Calculated properties

[GGA-PBEsol] Co (P63/mmc, #194), substrate-free layer, 2.98 nm thick, parallel to the (10-10) plane, 28 atomic layers, both faces Co-terminated and cut 0.71 Å above the next layer, 300 K, current along [1-210], by projection on atomic spheres (remark: a lower magnetic state may have been missed): fraction of the ballistic conductance carried by surface states (more than 75% of their weight within 5 Å of the surface) = 7 %